Calculations on rhombohedral GeAs2Te4 (R-3m, #166) (R-3m site ordering, fraction of unlike pairs = 20%) with MACE-MPA-0 (machine-learned potential) (remark: doubtful: it includes the strain energy of another functional's geometry) yield a formation energy of -0.05 eV/atom.
With HSE06+D3, we obtain for trigonal ordered Ti0.25Zr0.75S0.25Se1.75 (P3m1, #156) an a of 3.706 Å, a length of lattice vector c of 24.89 Å, a ρ_calc of 5.082 g/cc, an avg. NN distance r_NN of 2.628 Å, a shortest Ti–X distance (X in the first shell) of 2.579 Å and a longest center-to-vertex distance in the Ti coordination polyhedron of 2.580 Å.
Calculations on orthorhombic MoTa2O8 (Cmm2, #35) (at a pressure of 5 GPa) with r²SCAN yield a V/N of 13.5 Å^3/atom.
With GGA-PBEsol, we obtain for monoclinic Bi3Ni2MnS6 (C2/m, #12) a V/N of 19.9 Å^3/atom.